NbW3S6Te2 (Cm), neutral S vacancy (site 4 of 6), 24-atom cell, from the pure elements by r2SCAN+D3(BJ) → ΔE_f 4.05 eV
As2 Ga1 In5 N4 (Cm), neutral interstitial Li atom, 24-atom cell, μ_i = μ_i(pure element) by HSE06 (remark: doubtful: it includes the strain energy of another functional's geometry) → ΔE_f 0.02 eV
C40 NbGe2, neutral Ge on the Nb site, 27-atom cell, Ge-rich growth conditions by vdW-DF3-opt1 (remark: doubtful: it includes the strain energy of another functional's geometry) → ΔE_f 2.26 eV
O1 P1 Ru1 Y1 (P4/nmm), neutral vacancy on the O sublattice, 32-atom cell, μ_i = μ_i(pure element) by PBEsol → ΔE_f 5.26 eV
F6 Ta1 Tl1 (R-3), neutral interstitial H atom, 32-atom cell, μ_i = μ_i(pure element) by r2SCAN (remark: doubtful: it includes the strain energy of another functional's geometry) → ΔE_f 2.40 eV
Al4 La1 Y5 (P4/mmm), neutral vacancy on the Al sublattice (site 1 of 2), 40-atom cell, μ_i = μ_i(pure element) by PBEsol → ΔE_f 1.41 eV
Nb3 Ni5 Sb5 (C2), neutral Ni on the Sb site (site 2 of 3), 26-atom cell, μ_i = μ_i(pure element) by PBEsol → ΔE_f 3.64 eV
Cd2 Mg3 S6 Zn1 (P3m1), neutral vacancy on the Zn sublattice, 48-atom cell, μ_i = μ_i(pure element) by GAM (remark: doubtful: it includes the strain energy of another functional's geometry) → ΔE_f 4.19 eV
Al2 As3 Ga6 Sb5 (Pm), neutral vacancy on the As sublattice (site 3 of 3), 32-atom cell, μ_i = μ_i(pure element) by PBEsol → ΔE_f 3.14 eV
Al9 Nb1 Ti1 W1 (Cm), neutral vacancy on the Al sublattice (next to 8 Al, 1 Nb and 3 Ti), 36-atom cell, μ_i = μ_i(pure element) by PET-OMat-S (machine-learned potential) → ΔE_f 2.06 eV
Cl6 In1 Li2 Rb1 (R-3), neutral vacancy on the Cl sublattice, 30-atom cell, μ_i = μ_i(pure element) by r2SCAN → ΔE_f 3.27 eV
Al2 As2 Ga5 P5 (Cm), neutral vacancy on the P sublattice (site 1 of 5), 28-atom cell, μ_i = μ_i(pure element) by SCAN+rVV10 (remark: doubtful: it includes the strain energy of another functional's geometry) → ΔE_f 3.77 eV